| formula | symmetry | theory | remark | result |
|---|---|---|---|---|
| NaGeH | P21/m | r2SCAN | - | n-type DOS effective mass 0.31 m_0; effective conduction band density of states (300 K) 4.3e+18 per cm³; spacing of the two lowest CBs 1.32 eV; hole effective mass m<sub>p</sub>* 0.26 m_0; effective hole mass for density of states calculations 0.69 m_0; N<sub>V</sub> (300 K) 1.4e+19 per cm³ |
| Ga2BiKI6 | R3, no. 146 | r²SCAN+rVV10 | - | calculated band gap E<sub>g</sub> 1.52 eV |
| Ca2RhZrO6 | P21/c | r2SCAN | - | formation energy from the elements -2.72 eV per atom |
| Pd<sub>2</sub>RhY<sub>6</sub> | Immm, orthorhombic | r2SCAN | - | N(E<sub>F</sub>) 0.73 per eV per atom |
| ErSCl | Pmmn, orthorhombic | r²SCAN+rVV10 | 4f levels left out | ΔE<sub>hull</sub> 0.0 meV atom⁻¹; theoretical density 5.05 g/cm3 |
| Tl2ZrS3 | P21/m | r²SCAN+rVV10 | - | energy separation between the two highest valence bands 0.43 eV |
| Sn<sub>3</sub>GeSe<sub>4</sub> | Pm, monoclinic | r²SCAN+rVV10 shifted to the HSE06 gap | - | calculated excess of the optical onset over the energy gap 0.51 eV; photon energy hν at the 10 per micron onset of direct absorption 1.92 eV; 589 nm absorption coefficient due to k-conserving transitions 24 per μm; ideal solar cell efficiency for a 0.5 μm thick absorber with direct absorption only 18.2 % |
| Ni2RhCu | Cm | r2SCAN | - | number of electrons in occupied 3d states per Ni atom 8.8; centre of gravity of the occupied Ni 3d states with respect to the Fermi energy -2.06 eV; number of electrons in occupied 4d states per Rh atom 8.4; centre of gravity of the occupied Rh 4d states with respect to the Fermi energy -3.01 eV; number of electrons in occupied 3d states per Cu atom 9.7; centre of gravity of the occupied Cu 3d states with respect to the Fermi energy -2.87 eV |
| La2Ga2Si | Cmcm | r2SCAN | - | average La Bader charge 1.34 e; average Ga Bader charge -0.68 e; average Si Bader charge -1.32 e |
| TiZnLa<sub>2</sub>O<sub>6</sub> | R-3, rhombohedral | r2SCAN | - | principal EFG component V<sub>zz</sub> at the La site 11.9 ×10²¹ V/m²; EFG asymmetry (La) 0.00; absolute value of eQV_zz/h at the lanthanum nucleus 59.5 MHz; position of the highest-frequency peak in the lanthanum NQR spectrum 12.7 MHz; principal EFG component V<sub>zz</sub> at the Zn site 1.27 ×10²¹ V/m²; EFG asymmetry (Zn) 0.00 |
| RuLaCa<sub>2</sub>C<sub>4</sub> | C2/m, monoclinic | r2SCAN | - | second-order elastic constant C<sub>44</sub> 23.9 GPa; second-order elastic constant C<sub>55</sub> 46.6 GPa; second-order elastic constant C<sub>66</sub> 13.5 GPa; second-order elastic constant C<sub>15</sub> -47.3 GPa; second-order elastic constant C<sub>25</sub> 6.5 GPa; second-order elastic constant C<sub>35</sub> 21.2 GPa |
| Ga<sub>7</sub>NiY<sub>2</sub> | P4mm, tetragonal | r2SCAN | - | number of electrons in occupied 4p states per Ga atom 2.2; centre of gravity of the occupied Ga 4p states with respect to the Fermi energy -3.97 eV |
| SnGaPt<sub>4</sub> | P4/mmm, tetragonal | r2SCAN | - | real part of the relative permittivity at 633 nm -6.1; imaginary permittivity ε″ at 633 nm 13 |
| Ni<sub>3</sub>Ba<sub>2</sub>As<sub>4</sub> | Fmmm, orthorhombic | r2SCAN | - | cell volume per atom 22.8 Å³/atom |
| C9H10O2 | P21 | r²SCAN+rVV10 | - | average C Bader charge 0.16 e; average H Bader charge 0.11 e; average O Bader charge -1.25 e |
| La<sub>6</sub>GeAs<sub>5</sub> | C2/m, monoclinic | r²SCAN+rVV10 | - | La–As nearest-neighbor distance 3.07 Å; La–Ge nearest-neighbor distance 3.11 Å |
| Ga<sub>2</sub>Au<sub>7</sub>Ca<sub>2</sub> | C2/m, monoclinic | r2SCAN | - | cell volume per atom 20.6 Å³/atom |
| NiTi<sub>2</sub>As | P2<sub>1</sub>/m, monoclinic | r2SCAN | - | Ni–As nearest-neighbor distance 2.36 Å; Ti–Ni nearest-neighbor distance 2.47 Å; Ti–As nearest-neighbor distance 2.59 Å |
| La2Rh2Ga | C2/c | r2SCAN | - | principal EFG component V<sub>zz</sub> at the La site 10.5 ×10²¹ V/m²; EFG asymmetry (La) 0.92; absolute value of eQV_zz/h at the lanthanum nucleus 52.4 MHz; position of the highest-frequency peak in the lanthanum NQR spectrum 10.2 MHz; principal EFG component V<sub>zz</sub> at the Rh site 14.8 ×10²¹ V/m²; EFG asymmetry (Rh) 0.52 |
| CaMgAg4Zn2 | R-3m | r2SCAN | - | hyperbolic spectral bandwidth Δ(ħω) 0.00 eV; average imaginary part of the interband relative permittivity (800–2500 nm) 31 |
| OsSr<sub>2</sub>H<sub>6</sub> | Fm-3m, cubic | r²SCAN shifted to the HSE06 gap | - | photon energy hν at the 10 per micron onset of direct absorption 4.90 eV; 589 nm absorption coefficient due to k-conserving transitions 0.00 per μm; ideal solar cell efficiency for a 0.5 μm thick absorber with direct absorption only 0.0 % |
| ReO<sub>3</sub>F | P2/c, monoclinic | r²SCAN+rVV10 | - | second-order elastic constant C<sub>11</sub> 78.5 GPa; second-order elastic constant C<sub>12</sub> 12.4 GPa; second-order elastic constant C<sub>13</sub> 11.6 GPa; second-order elastic constant C<sub>22</sub> 31.4 GPa; second-order elastic constant C<sub>23</sub> 9.1 GPa; second-order elastic constant C<sub>33</sub> 31.2 GPa |
| SnNi<sub>2</sub>Ba | R-3m, rhombohedral | r2SCAN | - | calculated SOC-corrected band gap 0.00 eV |
| InSc<sub>3</sub>Cu<sub>3</sub>Ba<sub>3</sub>O<sub>12</sub> | I222, orthorhombic | r2SCAN | - | n-type DOS effective mass 1.7 m_0; effective conduction band density of states (300 K) 5.6e+19 per cm³; CB1–CB2 separation within the CBM spin channel 0.06 eV; separation between the spin-up and spin-down conduction band minima 1.74 eV; hole effective mass m<sub>p</sub>* 4.6 m_0; effective hole mass for density of states calculations 3.0 m_0 |